Calculated properties

At the DFT (r2SCAN) level, the Cu adatom on Al-terminated θ-CuAl2(211) (bulk-truncated surface, most stable termination) (remark: this method missed its lab check on pure metals' adatoms; a lower path may exist; this ideal face wouldn't be stable in equilibrium) shows a migration barrier (along [-111]) of 1.04 eV and a migration barrier (across [-111]) of 1.33 eV. At the HSE06 ΔSCF on r2SCAN+rVV10 geometries level, a C atom (in C4H11NSi; bonded to 3 H and N) of the adsorbed product of the step O-SiMe2(NMe2)* + H → O-SiMe2(NMeCH2)* + H2 (earlier: SiMe2(NMe2)2 binds at O-H and loses NMe2 as HNMe2) on (101) face of alpha-cristobalite SiO2 carrying 4.9 hydroxyls per square nanometre as single silanols (adsorbed at a surface density of 0.61 × 10¹⁴ per cm²) (remark: not checked against measurements; the product may have lower forms) shows a core-level C 1s binding-energy shift (relative to C bonded to 3 H and N in gaseous SiMe2(NMe2)2) of 0.27 eV. According to DFT (r2SCAN), a pair made of substitutional S on the O site and an O-site vacancy in monoclinic hafnium oxide (charge +2, on the O site with 3 Hf at 2.04 to 2.14 Å, atom: Hf with 5 O at 2.02 to 2.17 Å and 1 S at 2.43 Å, 2.3 Å from the defect) has a Bader charge of Hf (ground state) of 2.53 e and a change in the Bader charge of Hf (from the perfect crystal) of -0.12 e. According to PBEsol ΔSCF on r2SCAN geometries, a pair made of substitutional F on the O site and an O-site vacancy in zircon-type hafnium silicate (charge +1, atom: F with 1 Si at 1.79 Å and 2 Hf at 2.25 to 2.46 Å, part of the defect) (remark: such values missed their lab check, which had only other elements) has a core-level F 1s binding-energy shift (relative to F on O's site at charge +1) of -1.11 eV. According to scalar-relativistic r2SCAN, an isolated neutral Cr–Re atom pair (energetically lowest electronic state obtained) has an energy of the next electron configuration found above the lowest (0.8 Å apart) of 0.64 eV, an energy of the next electron configuration found above the lowest (0.9 Å apart) of 0.58 eV, an energy of the next electron configuration found above the lowest (1 Å apart) of 0.48 eV, an energy of the next electron configuration found above the lowest (1.1 Å apart) of 0.28 eV, an energy of the next electron configuration found above the lowest (1.2 Å apart) of 0.03 eV and an energy of the next electron configuration found above the lowest (1.3 Å apart) of 0.24 eV. At the r2SCAN ΔSCF on r2SCAN+rVV10 geometries level, a surface O atom (bonded to H and Si; 0.4 Å below the surface's top heavy atom) of amorphous Si2N2O with 1.7 NH2, 3.4 OH and 3.4 NH per nm² (remark: its lab check passed, but had no case like this; one small patch, and a learned potential made the glass; the surface is metastable, as it has a lower form) shows a core-level O 1s binding energy (from the vacuum level, calibrated to one measured line) of 537.96 eV, a core-level O 1s binding-energy shift (relative to the substrate's own line) of 1.61 eV, an initial-state part of the O 1s shift (relative to the substrate's own line) of 0.43 eV and a final-state (screening) part of the O 1s shift (relative to the substrate's own line) of 1.18 eV. At the a collision-limit estimate on CCSD(T)//PBE0-D3(BJ) with Lindemann falloff level, the gas-phase reaction Rh(MeCp)(chd) → Rh(chd) + MeCp (chd: 1,3-cyclohexadiene) (remark: not checked against measurements; a structure keeps a stray imaginary mode) shows a log10 of an upper bound on the rate constant in s⁻¹ (300 °C, in 100 Pa of N2) of -21.6. At the RPBE//r2SCAN+rVV10 level, the reaction Hf(HCOO)3* + F* → Hf vacancy + HfF(HCOO)3(g) at a top Hf atom (originally bonded to already come out onto the surface, 6.3 Å from its site, and has 6 F) on fluorinated monoclinic HfO2(-111), with 18.3 F per nm² (in a rebuilt form of the surface, 1.31 nm² cell) (remark: not checked against measurements; the surface has many rebuilt forms, and lower ones may exist; the surface is metastable, as it has a lower form) shows a desorption energy of the etch product of 0.59 eV. At the DFT (r2SCAN) level, alumina (Al2O3) [R-3c] (α-Al2O3 structure type, shear plane (01-12), shear direction [0-111], other σij = 0) shows a strain energy (at 1.4% shear strain) of 1.0 meV/atom, a strain energy (at 3.5% shear strain) of 6.3 meV/atom, a strain energy (at 7% shear strain) of 25.3 meV/atom, a strain energy (at 10.5% shear strain) of 56.8 meV/atom, a strain energy (at 14% shear strain) of 100.2 meV/atom and a strain energy (at 17.5% shear strain) of 153.6 meV/atom. At the DD-PBE0 level, the N_O defect in melt-quenched amorphous InGaZnO4 (quench rate: 270 K/ps) (fourfold O site in the pristine host, with Ga at 1.84 Å, Zn at 2.05 and 2.18 Å, and In at 2.14 Å) (remark: a learned potential made the glass; not checked against measurements, and a related check on crystals missed; one site in one model) shows a reaction energy of filling the O vacancy (negative if favourable) (from ½N2, charge 0 when empty and -1 when filled, Fermi level at the conduction band minimum) of -0.64 eV and a reaction energy of filling the O vacancy (negative if favourable) (from ½N2, charge +2 when empty and -1 when filled, Fermi level at the conduction band minimum) of -2.61 eV. At the DFT (r2SCAN) level, a Ga atom (bonded to 4 O; 3.81 Å from the defect) at interstitial H (charge -1; as a hydroxyl; nearest metals Zn at 2.5 Å, Zn at 2.5 Å, Zn at 2.6 Å, Zn at 2.6 Å and Zn at 3.1 Å) in amorphous Ga-Zn mixed oxide with a molar Ga-to-Zn ratio of 1:5 (remark: such values missed their lab check; a learned potential made the glass; metals trap two of the electrons, and in HSE06 such forms are almost never as stable as charge +1; includes a lasting rearrangement of the glass) shows a quadrupole coupling C_Q of ⁷¹Ga of 12.7 MHz and a field-gradient asymmetry η of 0.70. According to r2SCAN+rVV10 on rescaled rev-vdW-DF2 geometries, Al in place of one Ti atom 4.5 Å below the Ti(0001) surface (remark: the same calculation in rev-vdW-DF2 missed its lab check on pure metals; magnetic, but relaxed without spin) has a substitution energy (Al taken from solid Al, Ti returned to solid Ti) of -1.08 eV. At the ωB97M-V without VV10//ωB97X-D3(BJ) level, gaseous Hf(OMe)4(OH2) (name: aquatetramethoxohafnium) (remark: not checked against measurements) shows a mean static electronic polarizability of 17.6 Å³. At the ωB97M-V//ωB97X-D3(BJ) level, the gas-phase ligand exchange ScCp3 + AlH3 → ScHCp2 + AlH2Cp (remark: not checked against measurements) shows a reaction enthalpy at 298 K of 26.5 kJ/mol, a Gibbs energy of reaction at 100 °C and 1 bar of 4.3 kJ/mol, a Gibbs energy of reaction at 200 °C and 1 bar of -1.2 kJ/mol, a Gibbs energy of reaction at 300 °C and 1 bar of -6.7 kJ/mol and a Gibbs energy of reaction at 400 °C and 1 bar of -12.2 kJ/mol. At the HSE06 on r2SCAN geometries level, a Ga atom (bonded to 5 O; 3.56 Å from the defect) at an O vacancy holding two H (charge 0; as two H on metals; the missing O was bonded to 4 In; nearest metals In at 2.1 Å, In at 2.2 Å, In at 2.6 Å, In at 2.6 Å and In at 3.3 Å) in amorphous In-Ga-Zn oxide (In:Ga:Zn = 4:2:3) (remark: such values missed their lab check; a learned potential made the glass) shows a quadrupole coupling C_Q of ⁷¹Ga of 16.4 MHz. According to transition-state theory on r2SCAN+rVV10, the reaction Si-O + HBr → Si-Br + H-O of one molecule with one Si-O bond in organosilica glass (SiCOH) with equimolar CH3 and Si (model composition Si22C22O33H66) (at one 1.64 Å bond picked for a low transition state, with the attacked Si bonded to O at 1.61, O at 1.64, O at 1.64 and C at 1.84 Å, and the leaving O to 2 Si at an angle of 127° to the bond) (remark: not checked against measurements; the glass is a bond-switching model; rough, as the saddle's unstable mode wasn't resolved; no tunnelling or back reaction) has a log10 of the prefactor in s⁻¹ (including the zero-point term, 25 °C) of 10.5, a log10 of the rate constant in s⁻¹ (once the molecule is beside the bond, 400 °C) of 1.1, a log10 of the rate per bond in s⁻¹ (in equilibrium with the gas at 1 bar, 400 °C) of -2.7, a log10 of the prefactor in s⁻¹ (including the zero-point term, 400 °C) of 11.3, a log10 of the rate constant in s⁻¹ (once the molecule is beside the bond, 900 °C) of 5.7 and a log10 of the rate per bond in s⁻¹ (in equilibrium with the gas at 1 bar, 900 °C) of 0.7. According to r2SCAN+rVV10//rev-vdW-DF2, Cl adatom overlayer on Mo(110) (A = 1.12 nm²) (remark: at best metastable in rev-vdW-DF2; a forced packing, past saturation) has a mean formation energy per adsorbate (14.3 per nm², against Cl2(g)) of -1.89 eV. At the optB88-vdW//rev-vdW-DF2 level, WO(C2H4)F3* → WOF3* + C2H4* on W(110) (remark: this method puts whole depositions too far uphill) shows a reaction energy (each species adsorbed separately) of -0.79 eV. According to PBEsol ΔSCF on HSE06 geometries, an O atom (bonded to 2 Si at 1.64 to 1.67 Å with an angle of 120°; 1.5 Å from the defect's centre; 0.2 Å into the Si from the interface) at a Si vacancy (charge -1; spin moment 1 μB; 1.0 Å into the Si from the interface) in a stack of SiO2 on Si(110) (remark: atoms' shifts narrowly missed their lab check; one small model of the interface; includes this model's interface dipole) has an initial-state part of the O 1s shift (relative to the mean line inside the amorphous SiO2 without the defect) of -0.18 eV and a final-state (screening) part of the O 1s shift (relative to the mean line inside the amorphous SiO2 without the defect) of -1.16 eV. According to r2SCAN-D4//ωB97X-D3(BJ), the gas-phase dissociative electron attachment e⁻ + InMe3(NMe3) → InMe3⁻ + NMe3 (remark: not checked against measurements) has a thermochemical threshold energy at 0 K of 0.47 eV. At the harmonic transition-state theory on optB88-vdW//rev-vdW-DF2 level, CCN* → CN* + C* on Si-terminated CoSi2(111) (remark: the same calculation in rev-vdW-DF2 missed its lab check on barriers; the surface itself rearranges) shows a log10 of the backward rate constant in s⁻¹ (300 °C, per site at unit coverages) of 8.4. According to r2SCAN + Boltzmann transport, CrB-type CaSi [Cmcm] (remark: this method missed its lab check) has a phonon-limited resistivity at 295 K (along a) of 40.0 μΩ cm, a phonon-limited resistivity at 295 K (along b) of 66.3 μΩ cm, a phonon-limited resistivity at 295 K (along c) of 23.3 μΩ cm and a phonon-limited resistivity at 295 K (averaged over directions) of 36.2 μΩ cm. At the optB88-vdW//rev-vdW-DF2 level, an overlayer of SiH3 on the TiSi2(131) slab terminated by both Si and Ti atoms (Strukturbericht C54, bulk axes a < b < c) (A = 1.11 nm²) (remark: not checked against measurements) shows a mean formation energy per adsorbate (6.3 per nm², against SiH4(g) and H2(g)) of -0.71 eV and a mean formation energy per adsorbate (8.1 per nm², against SiH4(g) and H2(g)) of -0.40 eV. At the DFT (r2SCAN) level, wurtzite AlN with 8.33% Sc on the cation sublattice ((0001) layer biaxially strained by -1%, one Al44Sc4N48 quasirandom cell, no configurational averaging) (remark: the same calculation in r2SCAN+rVV10 missed its lab check) shows an optical permittivity perpendicular to c of 4.36 and an optical permittivity along c of 4.57. At the r2SCAN ΔSCF on r2SCAN+rVV10 geometries level, a surface Ru atom (bonded to 6 Al and 4 Ru, and to Si and I of the adsorbate; 0.2 Å above the adsorbate-free surface's top heavy atom) beside reacted SiH2I2 (split into SiH (on Ru), H (on Ru), I (on Ru) and I (on Al and Ru)) on pristine RuAl (110) facet (adsorbed at a surface density of 1.00 × 10¹⁴ per cm²) (remark: its lab check passed, but had no case like this; other products may be lower) shows a core-level Ru 3d5/2 binding-energy shift (relative to the substrate's own line) of 0.42 eV, an initial-state part of the Ru 3d5/2 shift (relative to the substrate's own line) of 0.38 eV and a final-state (screening) part of the Ru 3d5/2 shift (relative to the substrate's own line) of 0.04 eV. According to PBE0-D3(BJ)//ωB97X-D3(BJ), the gas-phase dissociative ionization e⁻ + BH(CO) → B(CO)⁺ + H + 2 e⁻ (remark: not checked against measurements) has a thermochemical threshold energy at 0 K of 13.55 eV. According to HSE06 on r2SCAN+rVV10 geometries, antipolar orthorhombic (Pbca) ZrO2 with Y on 12.5% of the cation sites, Si on 6.25% of the cation sites and compensating vacancies on 3.12% of the O sites (stress-free, one quasi-random Zr26Y4Si2O62 cell) (remark: not checked against measurements) has a highest filled level relative to the polar Pca21 phase's (aligned at the anions) of -0.08 eV and a lowest empty level relative to the polar Pca21 phase's (aligned at the anions) of -0.15 eV. At the r2SCAN on r2SCAN+rVV10 geometries level, a C atom (in C6H18HfN3; bonded to 3 H and N; one of 6 alike) of the adsorbed product of the step N-H* + HfCp(NMe2)3 → N-Hf(NMe2)3* + CpH on β-Si3N4 (0001) with surface densities of 6.0 nm⁻² for NH2 and 6.0 nm⁻² for NH (adsorbed at a surface density of 0.67 × 10¹⁴ per cm²) (remark: the product may have lower forms) shows a Bader charge of C (ground state) of 0.36 e, a Bader charge of C (with the core hole, counting its charge) of -0.77 e, an adsorbate's gain of Bader electrons with the core hole (which overstates the charge transfer) of 0.11 and a range of the initial-state C 1s shifts over the like atoms (highest less lowest) of 0.40 eV. At the optB88-vdW//rev-vdW-DF2 level, adsorbed NiF2 on Ni–Si-terminated NiSi(010) (lattice constants ordered b < a < c) (remark: the same calculation in rev-vdW-DF2 missed its lab check; some starts fell apart, so it may be short-lived) shows an adsorption energy (negative if bound) of -3.29 eV and a formation energy (against Ni(s), HF(g) and H2(g)) of -0.92 eV. According to DFT (PBEsol), copper (Cu) [Fm-3m] (remark: not checked against measurements) has a ballistic conductance per area (across the (001) plane) of 1.12 ×10¹⁵ S/m², a ballistic conductance per area (across the (110) plane) of 1.18 ×10¹⁵ S/m², a ballistic conductance per area (across the (111) plane) of 1.12 ×10¹⁵ S/m² and a ballistic conductance per area (mean over all planes) of 1.15 ×10¹⁵ S/m². According to DFT (r2SCAN), a Ga atom (bonded to 4 O; 2.38 Å from the defect) at interstitial H (charge -1; as a hydroxyl; nearest metals Ga at 2.4 Å, In at 2.6 Å, Ga at 2.6 Å, In at 3.0 Å and Zn at 3.1 Å) in amorphous In-Ga-Zn-O (In:Ga:Zn = 2:3:1) (remark: such values missed their lab check; a learned potential made the glass; metals trap two of the electrons, and in HSE06 such forms are almost never as stable as charge +1) has a quadrupole coupling C_Q of ⁷¹Ga of 21.4 MHz and a field-gradient asymmetry η of 0.88. According to HSE06-D3(BJ)//r2SCAN+rVV10 with a CCSD(T) cluster correction, the reaction O-H* + SiCl4 → O-SiCl3* + HCl (first ligand exchange) on Si(100)-(2×1), with one OH and one H on each dimer, and every OH on the same side of the row (1.18 nm² cell) (remark: not checked against measurements) has an adsorption energy before reaction (negative if bound) of -0.41 eV, a reaction energy (from the separated reactants to the separated products) of -0.74 eV, a reaction energy (from the separated reactants to the adsorbed products, before desorption) of -0.91 eV and a desorption energy of the gaseous product of 0.16 eV.